Relaxed structures from a DFT study of these cases:
- cleavage on the (0001) plane of SiC (P63mc); 6H polytype
- the (0001) surface of SiC (P63mc); 6H polytype, cut between atomic planes 1.89 Å apart, with Si outermost on one side and C on the other

They can include metastable forms, forms that only their symmetry keeps from distorting, and reference structures, such as a clean host or a free molecule. Many lattices were held, and may come from another functional. Learned potentials proposed many of the starting structures, and made any amorphous part.

A slab (12 C and 12 Si atoms), relaxed in r2SCAN with the first 6 atoms held:
24
Lattice="3.0775 0 0 1.5387 2.6652 0 0 0 40.8" pbc="T T F"
Si 0 0 16.946
C 0 0 18.839
Si 1.539 0.888 19.464
C 1.539 0.888 21.352
Si 3.077 1.777 21.978
C 3.077 1.777 23.866
C 1.539 0.888 6.44
Si 3.077 1.777 6.802
C 3.077 1.777 8.793
Si 0 0 9.385
C 0 0 11.295
Si 3.077 1.777 11.91
C 3.077 1.777 13.805
Si 1.539 0.888 14.426
C 1.539 0.888 16.32
Si 0 0 24.493
C 0 0 26.392
Si 3.077 1.777 27.011
C 3.077 1.777 28.905
Si 1.539 0.888 29.524
C 1.539 0.888 31.428
Si 0 0 32.044
C 0 0 33.976
Si 1.539 0.888 34.553

A slab (12 C and 12 Si atoms), relaxed in r2SCAN with the first 6 atoms held:
24
Lattice="3.0775 0 0 1.5387 2.6652 0 0 0 40.8" pbc="T T F"
Si 3.077 1.777 16.94
C 3.077 1.777 18.827
Si 0 0 19.459
C 0 0 21.352
Si 3.077 1.777 21.977
C 3.077 1.777 23.864
C 0 0 6.439
Si 3.077 1.777 6.804
C 3.077 1.777 8.795
Si 1.539 0.888 9.381
C 1.539 0.888 11.287
Si 0 0 11.908
C 0 0 13.808
Si 1.539 0.888 14.426
C 1.539 0.888 16.319
Si 1.539 0.888 24.486
C 1.539 0.888 26.379
Si 0 0 27.004
C 0 0 28.903
Si 1.539 0.888 29.522
C 1.539 0.888 31.421
Si 3.077 1.777 32.036
C 3.077 1.777 33.956
Si 0 0 34.468

A slab (12 C and 12 Si atoms), relaxed in r2SCAN with the first 6 atoms held:
24
Lattice="3.0775 0 0 1.5387 2.6652 0 0 0 40.8" pbc="T T F"
Si 1.539 0.888 16.95
C 1.539 0.888 18.838
Si 3.077 1.777 19.465
C 3.077 1.777 21.352
Si 0 0 21.983
C 0 0 23.876
C 3.077 1.777 6.479
Si 0 0 6.826
C 0 0 8.827
Si 3.077 1.777 9.385
C 3.077 1.777 11.296
Si 1.539 0.888 11.911
C 1.539 0.888 13.808
Si 0 0 14.432
C 0 0 16.332
Si 3.077 1.777 24.496
C 3.077 1.777 26.39
Si 1.539 0.888 27.011
C 1.539 0.888 28.905
Si 0 0 29.53
C 0 0 31.433
Si 1.539 0.888 32.048
C 1.539 0.888 33.968
Si 3.077 1.777 34.485

A slab (12 C and 12 Si atoms), relaxed in r2SCAN with the first 6 atoms held:
24
Lattice="3.0775 0 0 1.5387 2.6652 0 0 0 40.8" pbc="T T F"
Si 3.076 0 16.946
C 3.076 0 18.839
Si 1.537 0.888 19.464
C 1.537 0.888 21.352
Si 3.076 1.777 21.978
C 3.076 1.777 23.866
C 1.537 0.888 6.441
Si 3.076 1.777 6.804
C 3.076 1.777 8.795
Si 3.076 0 9.387
C 3.076 0 11.297
Si 3.076 1.777 11.91
C 3.076 1.777 13.805
Si 1.537 0.888 14.427
C 1.537 0.888 16.32
Si 3.076 0 24.493
C 3.076 0 26.392
Si 3.076 1.777 27.011
C 3.076 1.777 28.905
Si 1.537 0.888 29.525
C 1.537 0.888 31.426
Si 3.076 0 32.041
C 3.076 0 33.963
Si 3.076 1.777 34.471

A slab (12 C and 12 Si atoms, net moment 2 μB), relaxed in r2SCAN with the first 6 atoms held:
24
Lattice="3.0775 0 0 1.5387 2.6652 0 0 0 40.8" pbc="T T F"
Si 0 0 16.946
C 0 0 18.839
Si 1.539 0.888 19.464
C 1.539 0.888 21.352
Si 3.077 1.777 21.978
C 3.077 1.777 23.866
C 1.539 0.888 6.413
Si 3.077 1.777 6.836
C 3.077 1.777 8.777
Si 0 0 9.392
C 0 0 11.291
Si 3.077 1.777 11.913
C 3.077 1.777 13.802
Si 1.539 0.888 14.428
C 1.539 0.888 16.316
Si 0 0 24.497
C 0 0 26.39
Si 3.077 1.777 27.014
C 3.077 1.777 28.903
Si 1.539 0.888 29.528
C 1.539 0.888 31.419
Si 0 0 32.048
C 0 0 33.954
Si 1.539 0.888 34.57

A slab (12 C and 12 Si atoms, net moment 2 μB), relaxed in r2SCAN with the first 6 atoms held:
24
Lattice="3.0775 0 0 1.5387 2.6652 0 0 0 40.8" pbc="T T F"
Si 3.077 1.777 16.94
C 3.077 1.777 18.827
Si 0 0 19.459
C 0 0 21.352
Si 3.077 1.777 21.977
C 3.077 1.777 23.864
C 0 0 6.41
Si 3.077 1.777 6.833
C 3.077 1.777 8.776
Si 1.539 0.888 9.385
C 1.539 0.888 11.278
Si 0 0 11.907
C 0 0 13.802
Si 1.539 0.888 14.426
C 1.539 0.888 16.314
Si 1.539 0.888 24.491
C 1.539 0.888 26.378
Si 0 0 27.009
C 0 0 28.903
Si 1.539 0.888 29.528
C 1.539 0.888 31.417
Si 3.077 1.777 32.042
C 3.077 1.777 33.937
Si 0 0 34.551

A slab (12 C and 12 Si atoms, net moment 2 μB), relaxed in r2SCAN with the first 6 atoms held:
24
Lattice="3.0775 0 0 1.5387 2.6652 0 0 0 40.8" pbc="T T F"
Si 1.539 0.888 16.95
C 1.539 0.888 18.838
Si 3.077 1.777 19.465
C 3.077 1.777 21.352
Si 0 0 21.983
C 0 0 23.876
C 3.077 1.777 6.417
Si 0 0 6.847
C 0 0 8.794
Si 3.077 1.777 9.397
C 3.077 1.777 11.291
Si 1.539 0.888 11.914
C 1.539 0.888 13.803
Si 0 0 14.433
C 0 0 16.327
Si 3.077 1.777 24.5
C 3.077 1.777 26.389
Si 1.539 0.888 27.015
C 1.539 0.888 28.903
Si 0 0 29.534
C 0 0 31.428
Si 1.539 0.888 32.052
C 1.539 0.888 33.947
Si 3.077 1.777 34.56

A slab (12 C and 12 Si atoms, net moment 2 μB), relaxed in r2SCAN with the first 6 atoms held:
24
Lattice="3.0775 0 0 1.5387 2.6652 0 0 0 40.8" pbc="T T F"
Si 3.076 0 16.946
C 3.076 0 18.839
Si 1.537 0.888 19.464
C 1.537 0.888 21.352
Si 3.076 1.777 21.978
C 3.076 1.777 23.866
C 1.537 0.888 6.413
Si 3.076 1.777 6.836
C 3.076 1.777 8.777
Si 3.076 0 9.392
C 3.076 0 11.291
Si 3.076 1.777 11.913
C 3.076 1.777 13.802
Si 1.537 0.888 14.427
C 1.537 0.888 16.316
Si 3.076 0 24.497
C 3.076 0 26.39
Si 3.076 1.777 27.015
C 3.076 1.777 28.903
Si 1.537 0.888 29.53
C 1.537 0.888 31.419
Si 3.076 0 32.044
C 3.076 0 33.939
Si 3.076 1.777 34.552

A slab (12 C and 12 Si atoms, net moment 1 μB), relaxed in r2SCAN with the first 6 atoms held:
24
Lattice="3.0775 0 0 1.5387 2.6652 0 0 0 40.8" pbc="T T F"
Si 3.077 1.777 16.94
C 3.077 1.777 18.827
Si 0 0 19.459
C 0 0 21.352
Si 3.077 1.777 21.977
C 3.077 1.777 23.864
C 0.018 0.001 6.438
Si 3.094 1.778 6.799
C 3.075 1.775 8.789
Si 1.537 0.886 9.377
C 1.538 0.887 11.281
Si 1.538 2.664 11.905
C 4.614 2.664 13.802
Si 1.537 0.887 14.424
C 1.539 0.888 16.315
Si 1.539 0.888 24.488
C 1.539 0.888 26.378
Si 1.538 2.665 27.007
C 1.539 2.664 28.903
Si 1.539 0.887 29.525
C 1.539 0.887 31.416
Si 3.078 1.775 32.039
C 3.077 1.775 33.935
Si 1.538 2.664 34.546

A slab (24 C and 24 Si atoms), relaxed in r2SCAN with the first 12 atoms held:
48
Lattice="3.0775 0 0 0 5.3303 0 0 0 40.8" pbc="T T F"
Si 0 1.777 16.94
Si 1.539 4.442 16.94
C 0 1.777 18.827
C 1.539 4.442 18.827
Si 0 0 19.459
Si 1.539 2.665 19.459
C 0 0 21.352
C 1.539 2.665 21.352
Si 0 1.777 21.977
Si 1.539 4.442 21.977
C 0 1.777 23.864
C 1.539 4.442 23.864
C 0 0.003 6.436
C 1.539 2.668 6.436
Si 0 1.779 6.8
Si 1.539 4.445 6.8
C 0 1.779 8.791
C 1.539 4.444 8.791
Si 1.539 0.89 9.379
Si 0 3.555 9.379
C 1.539 0.89 11.285
C 0 3.555 11.285
Si 0 0.001 11.906
Si 1.539 2.666 11.906
C 0 0 13.807
C 1.539 2.666 13.807
Si 1.539 0.889 14.425
Si 0 3.554 14.425
C 1.539 0.888 16.319
C 0 3.554 16.319
Si 1.539 0.888 24.486
Si 0 3.553 24.486
C 1.539 0.888 26.38
C 0 3.553 26.38
Si 1.539 2.665 27.005
Si 0 5.33 27.005
C 1.539 2.664 28.905
C 0 5.329 28.905
Si 1.539 0.887 29.524
Si 0 3.552 29.524
C 1.539 0.887 31.423
C 0 3.552 31.423
Si 0 1.775 32.038
Si 1.539 4.44 32.038
C 0 1.775 33.959
C 1.539 4.44 33.959
Si 1.539 2.663 34.471
Si 0 5.328 34.471

A slab (24 C and 24 Si atoms, net moment 4 μB), relaxed in r2SCAN with the first 12 atoms held:
48
Lattice="3.0775 0 0 0 5.3303 0 0 0 40.8" pbc="T T F"
Si 0 1.777 16.94
Si 1.539 4.442 16.94
C 0 1.777 18.827
C 1.539 4.442 18.827
Si 0 0 19.459
Si 1.539 2.665 19.459
C 0 0 21.352
C 1.539 2.665 21.352
Si 0 1.777 21.977
Si 1.539 4.442 21.977
C 0 1.777 23.864
C 1.539 4.442 23.864
C 0 0.002 6.412
C 1.539 2.668 6.412
Si 0 1.779 6.834
Si 1.539 4.444 6.834
C 0 1.779 8.777
C 1.539 4.444 8.777
Si 1.539 0.89 9.386
Si 0 3.555 9.386
C 1.539 0.89 11.279
C 0 3.555 11.279
Si 0 0.001 11.908
Si 1.539 2.667 11.908
C 0 0.001 13.802
C 1.539 2.666 13.802
Si 1.539 0.889 14.426
Si 0 3.554 14.426
C 1.539 0.888 16.314
C 0 3.554 16.314
Si 1.539 0.888 24.49
Si 0 3.553 24.49
C 1.539 0.888 26.378
C 0 3.553 26.378
Si 1.539 2.665 27.009
Si 0 5.33 27.009
C 1.539 2.664 28.903
C 0 5.329 28.903
Si 1.539 0.887 29.528
Si 0 3.552 29.528
C 1.539 0.887 31.417
C 0 3.552 31.417
Si 0 1.775 32.042
Si 1.539 4.44 32.042
C 0 1.775 33.937
C 1.539 4.44 33.937
Si 1.539 2.663 34.551
Si 0 5.328 34.551

A slab (24 C and 24 Si atoms), relaxed in r2SCAN with the first 12 atoms held:
48
Lattice="3.0775 0 0 0 5.3303 0 0 0 40.8" pbc="T T F"
Si 0 1.777 16.94
Si 1.539 4.442 16.94
C 0 1.777 18.827
C 1.539 4.442 18.827
Si 0 0 19.459
Si 1.539 2.665 19.459
C 0 0 21.352
C 1.539 2.665 21.352
Si 0 1.777 21.977
Si 1.539 4.442 21.977
C 0 1.777 23.864
C 1.539 4.442 23.864
C 0 2.634 6.134
Si 1.539 3.517 6.262
Si 0 1.028 7.078
C 1.539 5.199 7.092
C 1.539 4.509 8.642
C 0 1.689 8.857
Si 0 3.542 9.248
Si 1.539 0.871 9.512
C 0 3.566 11.197
C 1.539 0.874 11.35
Si 1.539 2.678 11.879
Si 0 5.314 11.933
C 1.539 2.672 13.783
C 0 5.32 13.814
Si 1.539 0.888 14.422
Si 0 3.551 14.429
C 1.539 0.891 16.31
C 0 3.551 16.314
Si 1.539 0.886 24.491
Si 0 3.556 24.494
C 1.539 0.886 26.374
C 0 3.56 26.382
Si 0 0.012 27.022
Si 1.539 2.658 27.001
C 0 0.018 28.931
C 1.539 2.656 28.878
Si 0 3.547 29.478
Si 1.539 0.906 29.583
C 0 3.546 31.307
C 1.539 0.909 31.551
Si 1.539 4.377 31.978
Si 0 1.861 32.133
C 0 2.384 34.093
Si 1.539 3.509 34.144
Si 0 0.714 34.917
C 1.539 5.155 35.035

A slab (48 C and 48 Si atoms, net moment 7.9 μB), relaxed in r2SCAN with the first 24 atoms held:
96
Lattice="6.155 0 0 3.0775 5.3303 0 0 0 40.8" pbc="T T F"
Si 3.077 1.777 16.94
Si 6.155 1.777 16.94
Si 4.616 4.442 16.94
Si 7.694 4.442 16.94
C 3.077 1.777 18.827
C 6.155 1.777 18.827
C 4.616 4.442 18.827
C 7.694 4.442 18.827
Si 0 0 19.459
Si 3.077 0 19.459
Si 1.539 2.665 19.459
Si 4.616 2.665 19.459
C 0 0 21.352
C 3.077 0 21.352
C 1.539 2.665 21.352
C 4.616 2.665 21.352
Si 3.077 1.777 21.977
Si 6.155 1.777 21.977
Si 4.616 4.442 21.977
Si 7.694 4.442 21.977
C 3.077 1.777 23.864
C 6.155 1.777 23.864
C 4.616 4.442 23.864
C 7.694 4.442 23.864
C 0 0 6.41
C 3.077 0 6.41
C 1.539 2.665 6.41
C 4.616 2.665 6.41
Si 3.077 1.777 6.833
Si 6.155 1.777 6.833
Si 4.616 4.442 6.833
Si 7.694 4.442 6.833
C 3.077 1.777 8.776
C 6.155 1.777 8.776
C 4.616 4.442 8.776
C 7.694 4.442 8.776
Si 1.539 0.888 9.385
Si 4.616 0.888 9.385
Si 3.077 3.554 9.385
Si 6.155 3.554 9.385
C 1.539 0.888 11.278
C 4.616 0.888 11.278
C 3.077 3.554 11.278
C 6.155 3.554 11.278
Si 0 0 11.907
Si 3.077 0 11.907
Si 1.539 2.665 11.907
Si 4.616 2.665 11.907
C 0 0 13.802
C 3.077 0 13.802
C 1.539 2.665 13.802
C 4.616 2.665 13.802
Si 1.539 0.888 14.426
Si 4.616 0.888 14.426
Si 3.077 3.554 14.426
Si 6.155 3.554 14.426
C 1.539 0.888 16.314
C 4.616 0.888 16.314
C 3.077 3.554 16.314
C 6.155 3.554 16.314
Si 1.539 0.888 24.491
Si 4.616 0.888 24.491
Si 3.077 3.554 24.491
Si 6.155 3.554 24.491
C 1.539 0.888 26.378
C 4.616 0.888 26.378
C 3.077 3.554 26.378
C 6.155 3.554 26.378
Si 0 0 27.009
Si 3.077 0 27.009
Si 1.539 2.665 27.009
Si 4.616 2.665 27.009
C 0 0 28.903
C 3.077 0 28.903
C 1.539 2.665 28.903
C 4.616 2.665 28.903
Si 1.539 0.888 29.528
Si 4.616 0.888 29.528
Si 3.077 3.554 29.528
Si 6.155 3.554 29.528
C 1.539 0.888 31.417
C 4.616 0.888 31.417
C 3.077 3.554 31.417
C 6.155 3.554 31.417
Si 3.077 1.777 32.042
Si 6.155 1.777 32.042
Si 4.616 4.442 32.042
Si 7.694 4.442 32.042
C 3.077 1.777 33.937
C 6.155 1.777 33.937
C 4.616 4.442 33.937
C 7.694 4.442 33.937
Si 0 0 34.551
Si 3.077 0 34.551
Si 1.539 2.665 34.551
Si 4.616 2.665 34.551

A slab (48 C and 48 Si atoms), relaxed in r2SCAN with the first 24 atoms held:
96
Lattice="6.155 0 0 3.0775 5.3303 0 0 0 40.8" pbc="T T F"
Si 3.078 1.777 16.94
Si 6.155 1.777 16.94
Si 4.616 4.442 16.94
Si 7.694 4.442 16.94
C 3.078 1.777 18.827
C 6.155 1.777 18.827
C 4.616 4.442 18.827
C 7.694 4.442 18.827
Si 0 0 19.459
Si 3.078 0 19.459
Si 1.539 2.665 19.459
Si 4.616 2.665 19.459
C 0 0 21.352
C 3.078 0 21.352
C 1.539 2.665 21.352
C 4.616 2.665 21.352
Si 3.078 1.777 21.977
Si 6.155 1.777 21.977
Si 4.616 4.442 21.977
Si 7.694 4.442 21.977
C 3.078 1.777 23.864
C 6.155 1.777 23.864
C 4.616 4.442 23.864
C 7.694 4.442 23.864
C 3.078 0.904 6.08
C 6.155 0.904 6.08
Si 1.539 0.021 6.255
Si 4.616 0.021 6.255
Si 3.078 2.504 7.027
Si 6.155 2.504 7.027
C 4.616 3.675 7.094
C 7.694 3.675 7.094
C 4.616 4.359 8.688
C 7.694 4.359 8.688
C 3.078 1.852 8.802
C 6.155 1.852 8.802
Si 1.539 0.907 9.296
Si 4.616 0.907 9.296
Si 3.078 3.571 9.468
Si 6.155 3.571 9.468
C 1.539 0.869 11.226
C 4.616 0.869 11.226
C 3.078 3.568 11.318
C 6.155 3.568 11.318
Si 3.078 0.011 11.905
Si 6.155 0.011 11.905
Si 1.539 2.651 11.904
Si 4.616 2.651 11.904
C 3.078 0.007 13.799
C 6.155 0.007 13.799
C 1.539 2.658 13.795
C 4.616 2.658 13.795
Si 1.539 0.888 14.431
Si 4.616 0.888 14.431
Si 3.078 3.553 14.418
Si 6.155 3.553 14.418
C 1.539 0.888 16.314
C 4.616 0.888 16.314
C 3.078 3.554 16.307
C 6.155 3.554 16.307
Si 1.539 0.891 24.495
Si 4.616 0.891 24.495
Si 3.078 3.551 24.492
Si 6.155 3.551 24.492
C 1.539 0.894 26.383
C 4.616 0.894 26.383
C 3.078 3.551 26.375
C 6.155 3.551 26.375
Si 4.616 2.676 27.024
Si 7.694 2.676 27.024
Si 3.078 5.323 27.002
Si 6.155 5.323 27.002
C 4.616 2.683 28.933
C 7.694 2.683 28.933
C 3.078 5.321 28.879
C 6.155 5.321 28.879
Si 1.539 0.882 29.48
Si 4.616 0.882 29.48
Si 3.078 3.571 29.585
Si 6.155 3.571 29.585
C 1.539 0.882 31.309
C 4.616 0.882 31.309
C 3.078 3.576 31.553
C 6.155 3.576 31.553
Si 3.078 1.713 31.98
Si 6.155 1.713 31.98
Si 4.616 4.527 32.136
Si 7.694 4.527 32.136
Si 3.078 0.846 34.145
Si 6.155 0.846 34.145
C 4.616 5.051 34.095
C 7.694 5.051 34.095
Si 4.616 3.381 34.92
Si 7.694 3.381 34.92
C 3.078 2.493 35.037
C 6.155 2.493 35.037

A slab (48 C and 48 Si atoms), relaxed in r2SCAN with the first 24 atoms held:
96
Lattice="6.155 0 0 3.0775 5.3303 0 0 0 42.7" pbc="T T F"
C 3.077 1.777 18.202
C 6.155 1.777 18.202
C 4.616 4.442 18.202
C 7.694 4.442 18.202
Si 0 0 18.834
Si 3.077 0 18.834
Si 1.539 2.665 18.834
Si 4.616 2.665 18.834
C 0 0 20.727
C 3.077 0 20.727
C 1.539 2.665 20.727
C 4.616 2.665 20.727
Si 3.077 1.777 21.352
Si 6.155 1.777 21.352
Si 4.616 4.442 21.352
Si 7.694 4.442 21.352
C 3.077 1.777 23.239
C 6.155 1.777 23.239
C 4.616 4.442 23.239
C 7.694 4.442 23.239
Si 1.539 0.888 23.866
Si 4.616 0.888 23.866
Si 3.077 3.554 23.866
Si 6.155 3.554 23.866
Si 0 0 7.25
C 6.155 1.673 8.125
C 4.526 4.494 8.125
C 7.784 4.494 8.125
C 3.077 1.777 8.212
Si 6.155 3.554 8.5
Si 1.634 0.944 8.826
Si 4.52 0.944 8.826
Si 3.077 3.443 8.826
C 6.155 3.554 10.525
C 1.529 0.883 10.695
C 4.626 0.883 10.695
C 3.077 3.565 10.695
Si 0 0 11.308
Si 4.63 2.673 11.267
Si 7.68 2.673 11.267
Si 6.155 5.314 11.267
C 0 0 13.195
C 4.625 2.67 13.17
C 7.685 2.67 13.17
C 6.155 5.32 13.17
Si 1.538 0.888 13.795
Si 4.616 0.888 13.795
Si 3.077 3.554 13.795
Si 6.155 3.554 13.806
C 1.541 0.89 15.687
C 4.614 0.89 15.687
C 3.077 3.551 15.687
C 6.155 3.554 15.693
Si 3.077 1.777 16.314
Si 6.155 1.776 16.312
Si 4.616 4.442 16.312
Si 7.694 4.442 16.312
C 1.539 0.888 25.756
C 4.616 0.888 25.756
C 3.077 3.554 25.756
C 6.155 3.554 25.756
Si 0 0 26.385
Si 3.077 0 26.385
Si 1.539 2.665 26.385
Si 4.616 2.665 26.384
C 0 0 28.281
C 3.078 0 28.281
C 1.539 2.665 28.281
C 4.616 2.665 28.277
Si 1.539 0.888 28.904
Si 4.616 0.89 28.903
Si 3.079 3.553 28.903
Si 6.153 3.553 28.903
C 1.539 0.888 30.798
C 4.616 0.891 30.792
C 3.079 3.552 30.792
C 6.153 3.552 30.792
Si 3.076 1.776 31.419
Si 6.156 1.776 31.419
Si 4.616 4.443 31.419
Si 7.694 4.442 31.412
C 3.075 1.775 33.321
C 6.158 1.775 33.321
C 4.616 4.445 33.321
C 7.694 4.442 33.275
Si 4.616 2.665 33.859
Si 7.694 2.711 33.983
Si 6.195 5.307 33.983
Si 9.193 5.307 33.983
C 0.011 0.006 35.839
C 3.067 0.006 35.84
C 1.539 2.653 35.84
C 4.616 2.665 35.83
Si 3.021 1.744 36.047
Si 6.212 1.744 36.047
Si 4.616 4.507 36.047
